LaO2(100) slab (space group Immm, No. 71), slab thickness = 11.1 Å by HSE12+SOC → calculated band-gap energy 2.9 eV
GaSeF (space group Pnnm, No. 58), sheet, thickness of 2 layers by GW (G0W0 from r2SCAN) → calculated band-gap energy 5.1 eV
K2NiF4-type Ca2SiO4 (space group I4/mmm), (100) surface, 7.1 Å film by r²SCAN → calculated band-gap energy 3.1 eV
Nb4W3 (space group R-3m), (0001) surface, 6.5 Å film by HISS+SOC → calculated band-gap energy 0.0 eV
CoPt3 (space group R-3m), (11-20) surface, 5.4 Å film by HSE06 → calculated band-gap energy 0.0 eV
Ir2CoNi, (100) film, about 7 Å thick, with Ru for the outermost Co by HSE06 → calculated band-gap energy 0.0 eV
CrPdP(10-10) slab (space group P-62m, No. 189), slab thickness = 5.5 Å by HISS → calculated band-gap energy 0.0 eV
Ba2LaRh(100) slab (space group P4/nmm, No. 129), slab thickness = 8.2 Å by PBEsol → calculated band-gap energy 0.0 eV